DFT results

[r²SCAN] polar Pca2₁ HfO2 with cation-site fractions of 6.25% Ca and 6.25% Mo, zero stress, single Hf28Ca2Mo2O64 SQS cell, homogeneous polarization switching with polar and spacer layers interchanged (remark: not checked against measurements): energy of the reversed state relative to the start, with the dopants left in place = -3.9 meV per formula unit, spontaneous polarization (half the charge switched along c) = 51.0 μC/cm²
[PBEsol] polar orthorhombic (Pca21) HfO2 with 75% Zr on the cation sites, the dopants filling adjacent cation planes in turn, normal to the a axis, polar–spacer layer exchange pathway, uniform ferroelectric switching in a Zr24Hf8O64 supercell at zero stress (remark: not checked against measurements): energy of the reversed state relative to the start, with the dopants left in place = 0.1 meV per formula unit, spontaneous polarization (half the charge switched along c) = 54.5 μC/cm²
[PBEsol] polar orthorhombic (Pca21) HfO2 with Si on 6.25% of the cation sites, (001) film at +1% biaxial strain, one quasi-random Hf30Si2O64 cell, uniform polarization reversal through the tetragonal structure (remark: not checked against measurements; the polar phase is strongly distorted; the tetragonal structure is distorted): energy of the reversed state relative to the start, with the dopants left in place = 12.7 meV per formula unit, spontaneous polarization (half the charge switched along c) = 36.7 μC/cm²
[LDA] polar Pca2₁ HfO2 with cation-site fractions of 3.12% Lu and 3.12% Ta, zero stress, single Hf30LuTaO64 SQS cell, homogeneous polarization switching with polar and spacer layers interchanged (remark: not checked against measurements): energy of the reversed state relative to the start, with the dopants left in place = 0.0 meV per formula unit, spontaneous polarization (half the charge switched along c) = 56.8 μC/cm²
[LDA] HfO2:Ce (Pca2₁, Ce on 6.25% of cation sites), Hf30Ce2O64 SQS (one configuration), (111) film strained biaxially by 0%, collective polarization reversal with role reversal of polar and spacer layers (remark: not checked against measurements): energy of the reversed state relative to the start, with the dopants left in place = 0.0 meV per formula unit, spontaneous polarization (half the charge switched along c) = 53.8 μC/cm²
[r2SCAN+rVV10] HfO2 (polar orthorhombic, Pca2_1) co-doped with Al on 3.12% and Sc on 3.12% of cation sites, with charge-compensating vacancies on 1.56% of the O sublattice, zero stress, single Hf30AlScO63 SQS cell, homogeneous polarization switching with polar and spacer layers interchanged (remark: not checked against measurements): energy of the reversed state relative to the start, with the dopants left in place = 13.4 meV per formula unit, spontaneous polarization (half the charge switched along c) = 50.2 μC/cm²
[PBEsol] Sc-doped polar orthorhombic (Pca2_1) Hf0.5Zr0.5O2 with Sc on 6.25% of cation sites, compensating vacancies on 1.56% and uncompensated vacancies on 1.56% of the O sites, zero stress, single Hf15Zr15Sc2O62 SQS cell, homogeneous polarization switching with polar and spacer layers interchanged (remark: not checked against measurements): energy of the reversed state relative to the start, with the dopants left in place = 18.3 meV per formula unit, spontaneous polarization (half the charge switched along c) = 49.1 μC/cm²
[r2SCAN+rVV10] polar Pca2₁ ZrO2 with cation-site fractions of 6.25% Al and 6.25% Ta, zero stress, single Zr28Al2Ta2O64 SQS cell, homogeneous polarization switching with polar and spacer layers interchanged (remark: not checked against measurements): energy of the reversed state relative to the start, with the dopants left in place = 9.3 meV per formula unit, spontaneous polarization (half the charge switched along c) = 46.7 μC/cm²